Computed values

Crystal  Symmetry  Case  Functional  Result
Lu2Au2SnGe  P3m1  2:2 superlattice  optB88-vdW  ΔEf -0.69 eV atom⁻¹
BaSrHfSnO6  F-43m  1:1 superlattice  DFT (PBE)  calculated band-gap energy 3.75 eV
Mo2Ni2Cu2AlIr  Pmmm  1 + 1 superlattice  DFT (PBEsol)  average bond length from Ir to its 12 closest atoms 2.617 Å
ZrS2  -  sheet, bilayer, parallel stacking, S above subsurface S  PBE+D3(BJ)  interlayer binding energy Eb of the two sheets 0.389 J/m²